Calculated properties

ordered Ga0.5Al0.5As0.5Sb0.5 [P3m1, #156], (11-20) surface, 4.1 Å thick film by DFT (PBE) → E_vac − E_VBM 5.33 eV
PbSnSeTe [R3m, #160], (11-20) surface, 4.4 Å thick film by HSE06@PBE → E_vac − E_VBM 4.91 eV
CoNiSi2 [Pmn21] by r2SCAN meta-GGA → atomic volume 11.7 A^3/atom
ordered Ge0.5Si0.5O2 [C2, #5], bismuth-for-germanium substitution (Bi_Ge), on 1 of 6 sublattice sites by DFT (PBEsol) → total spin magnetic moment of the cell 1 Bohr magnetons, maximum atom-resolved spin moment 0.175 Bohr magnetons
ilmenite-type zinc metatitanate, neutral titanium monovacancy (V_Ti), relative to the pure elements, supercell of 40 atoms by DFT (PBEsol) → ΔE_f 14.35 eV
titanium monosilicide (TiSi) [Cmmm, #65] by r2SCAN meta-GGA → N(E) within ~0.4 eV of E_F 0.549 states/eV per atom
TaSi5C6 [P3m1, #156] by vdW-DF2 → N(E) within ~0.4 eV of E_F 0.178 states/eV per atom
K2NaGaAs2 [C2/c, #15], mercury-for-gallium substitution (Hg_Ga), on 1 of 4 sublattice sites by r2SCAN meta-GGA → lattice parameter a 9.466 Å, cell length b 15.00 Å, lattice constant c 6.681 Å, average distance from the dopant site to its 4 nearest neighbors 2.746 Å, change in average atomic volume 1.671 %
Ti3Co3Ge2Si [P3], Ga substituting for Ge (next to 6 Co and 3 Ti), 1 in 6 by PW91 → N(E) within ~0.4 eV of E_F 0.729 states/eV per atom
W2MoSi6 [Fmmm, #69], (110) surface, 5.9 Å thick film by MACE-MPA-0 (machine-learned potential) → surface energy per unit area 2.34 J/m^2
CaC2-type yttrium dicarbide, (100) surface, 7.2 Å thick film by r2SCAN meta-GGA → surface energy per unit area 1.38 J/m^2
gallium(II) sulfide (GaS) [P6_3mc, #186], isolated sheet, number of layers: 2 by HSE06@PBE → E_vac − E_VBM 6.40 eV; vs measured: GaS (P63/mmc): ionisation energy 6.5 eV
CsMn2P2 [I4/mmm], (101) surface, 11.1 Å film by DFT-LDA → magnetic moment per atom 0.93 μ_B/atom
ordered Hf0.5Zr0.5S2 [C2/m, #12], isolated sheet, 1-layer-thick film by r2SCAN+D3(BJ) → direction-averaged hole mass m_h (harmonic mean) 0.274 m0
ordered Hf0.5Zr0.5Se2 [P2/c, #13] by r2SCAN+D3(BJ) → lattice parameter a 6.184 Å, cell length b 7.533 Å, lattice constant c 6.518 Å, density 6.404 g/cc, mean nearest-neighbor separation 2.667 Å, angle β between the conventional lattice vectors a and c 90.02 deg
rutile SnO2 [P42/mnm], (001) surface, 6.4 Å film by HSE06@PBE → theoretical smallest valence-to-conduction band gap at the same k-point 2.429 eV; vs measured: SnO2 (P42/mnm): band gap 3.5 eV (n-type electrode)
LaPd2Ge2 [I4/mmm, #139] by r2SCAN+rVV10 → N(E) within ~0.2 eV of E_F 0.518 states/eV per atom
Ni3SnPbS2 [R-3m] by AM05 (remark: doubtful) → N(E) within ~0.4 eV of E_F 0.482 states/eV per atom
B6N3SbP2 [P31m] by r2SCAN+SOC → N(E) within ~0.4 eV of E_F 0.036 states/eV per atom
molybdomenite (lead selenite), (001) surface, 19.2 Å thick film by DFT (PBE) → surface energy per unit area 0.11 J/m^2
ordered GaSb0.75As0.25 [P-43m, #215] by CHGNet 0.3.0 (machine-learned potential) → bulk elastic modulus 35 GPa
ordered Al0.5In0.5N [P4/mmm, #123], (110) surface, 8.8 Å thick film by DFT (PBEsol) → theoretical E_gap 0.54 eV; vs measured: Al0.5In0.5N (alloy, wurtzite, P63mc): optical gap 2.56 eV (film, sputtered on sapphire, degenerate n-type 10^20-10^21 cm-3, Burstein-Moss shifted)
ordered Hf0.8Ti0.2S2 [C2/m, #12], isolated sheet, number of layers: 2 by PBE+D3(BJ) → average electron effective mass 0.59 m0
TaNbW2Se8 [Pmm2] by DFT (PBE) → N(E) within ~0.4 eV of E_F 0.377 states/eV per atom